- MnCaF6 (Fm-3m), (100) surface plane, top layer F, then CaMnF4, from the bulk band edges: HSE06 CBM depth below vacuum 5.44 eV
- cubic strontium zirconium oxide, (210) surface plane, top layer SrO, then ZrO2, from the bulk band edges: HSE06 CBM depth below vacuum 0.03 eV
- Ba2ScO3F (I4mm), (100) surface, ending in Ba2ScO3F over Ba2ScO3F, from the bulk band edges: HSE06 CBM depth below vacuum -0.32 eV
- CdSbS2Br (C2/m), (001) surface plane, top layer S, then Sb, from the bulk band edges: HSE06 CBM depth below vacuum 3.69 eV